| Crystal | Case | Functional | Remark | Result |
|---|---|---|---|---|
| V_O–2F complex near the interface of a-La2O3 on a-SiO2 | 1.8 Å into the amorphous La2O3 from interface 1 | HISS | one site in one model; the defect moves or rebonds away from this site; a lower structure may be missing; includes a wider rearrangement of the stack; not checked against measurements | energy required to remove 2 F as free atoms, with the charge staying at +2 8.86 eV; −ΔE for the capture of 2 free F atoms, EF at the VBM of a-La2O3 8.86 eV; binding energy against dissociation into 2 free F atoms (positive = bound), at EF = EV + Eg/2 of amorphous La2O3 10.00 eV |
| O vacancy with 2 F atoms added near the interface between orthorhombic Hf0.5Zr0.5O2(100) and amorphous Al2O3 | 0.7 Å into the amorphous Al2O3 from interface 1 | hybrid DFT (HSE06) | one site in one model; not checked against measurements | energy required to remove 2 F as free atoms, with the charge staying at +1 8.60 eV; energy required to remove 2 F as free atoms, with the charge staying at 0 12.17 eV; binding energy (positive if bound) relative to 2 free F atoms (Fermi level at the CBM of orthorhombic Hf0.5Zr0.5O2) 12.17 eV |
| V_O–2F complex near the interface of a-HfO2 on a-SiO2 | 5.5 Å into the amorphous HfO2 from interface 1 | HISS | one site in one model; not checked against measurements | energy required to remove 2 F as free atoms, with the charge staying at 0 12.52 eV; binding energy against dissociation into 2 free F atoms (positive = bound), at EF = EC of amorphous HfO2 12.52 eV |